First-principles data

orthorhombic La3Co [Pnma], (100) surface, 6.9 Å thick layer by PBEsol => work function 2.91 eV